Computed values

- amorphous InGaZnO<sub>4</sub>, O atom (bonded to 1 In, 1 Ga and 1 Zn; 3.55 Å from the defect) at interstitial H (charge -1; as H on metal; nearest metals In at 1.8 Å, In at 1.8 Å, Ga at 2.7 Å, Ga at 3.1 Å and In at 3.2 Å): HSE06 on r2SCAN geometries (remark: such values missed their lab check; a learned potential made the glass; usually not the lowest form at this charge) quadrupole coupling C_Q of ¹⁷O 3.75 MHz